DFT results

Within r2SCAN, a dilute Yb solute in TiIrSi in Pnma is found to have a heat of solution of ytterbium on the titanium sublattice of -0.97 eV, a Ti-site substitutional solution enthalpy of Yb at solute saturation of 0.62 eV and a ΔV per Yb-for-Ti substitution of 7.8 Å^3.